Calculated properties

## Rb4Li2CdTe4 (Amm2)
r²SCAN+rVV10 results
net magnetic moment μ: 0.00 μB/atom

## C49 hafnium disilicide
DFT (r2SCAN) results
net magnetic moment μ: 0.00 μB/atom

## trigonal InTlPo (P-3m1)
r²SCAN+rVV10 results
net magnetic moment μ: 0.00 μB/atom

## hexagonal NiZr2As2 (P-6m2)
DFT (PBEsol) results
net magnetic moment μ: 0.00 μB/atom

## hexagonal Ba3TlN3 (P63/m)
DFT (r2SCAN) results
net magnetic moment μ: 0.00 μB/atom

## Sr2AlSbO6 (P-3m1)
DFT (r2SCAN) results
net magnetic moment μ: 0.00 μB/atom

## cubic PbCa3S (Pm-3m)
DFT (r2SCAN) results
net magnetic moment μ: 0.00 μB/atom

## monoclinic tungsten(VI) oxide (WO3) (P21/c)
r²SCAN+rVV10 results
net magnetic moment μ: 0.00 μB/atom

## tetragonal YSbS (P4/nmm)
DFT (r2SCAN) results
net magnetic moment μ: 0.00 μB/atom

## Sc2Be2P3 (R-3m)
DFT (r2SCAN) results
net magnetic moment μ: 0.00 μB/atom

## hexagonal Be2Hf (P63/mmc)
DFT (r2SCAN) results
net magnetic moment μ: 0.00 μB/atom

## Hf4ON4 (Cm)
r²SCAN+rVV10 results
net magnetic moment μ: 0.00 μB/atom

## BaGa2Si2O8 (C2/c)
DFT (r2SCAN) results
net magnetic moment μ: 0.00 μB/atom

## rhombohedral YLa (R-3m)
DFT (r2SCAN) results
net magnetic moment μ: 0.00 μB/atom

## hydrogen bromide phase III (Cmc21)
DFT (r2SCAN) results
net magnetic moment μ: 0.00 μB/atom

## monoclinic CuYP2 (P21/m)
DFT (r2SCAN) results
net magnetic moment μ: 0.00 μB/atom